{"compound": "SrCuTeF", "space_group": "P4/nmm", "method": "DFT (PBEsol)", "formation energy [eV per atom]": -1.93}
{"compound": "TiSn2S4Se2", "space_group": "C2/m", "method": "r2SCAN+rVV10", "formation energy [eV per atom]": -0.79}